a substrate-free (01-11) slab of 6 cation planes cut from hexagonal La2O3 (space group P-3m1) (indexed on a 3.9 × 3.9 × 6.1 Å cell, 2×1 supercell, 3 O per face each replaced by 2 F, per 55 Å² cell) was studied in r2SCAN+rVV10 (remark: not checked against measurements), where its γ_surf (mean of both faces, relative to the crystal and free HF and H2O at 0 K) equals -1.61 J/m2, its energy relative to the bulk hexagonal (P-3m1) phase and free HF and H2O at 0 K equals -459.6 meV per cation, its reaction energy relative to the bare film per O replaced by 2 F, consuming HF and releasing H2O (negative if favorable) equals -2.900 eV, its vacuum-level difference ΔE_vac between the two sides (absolute value) equals 0.00 eV and its ΔIP vs. bare film (bulk VBM reference, mean of both surfaces) equals 1.28 eV.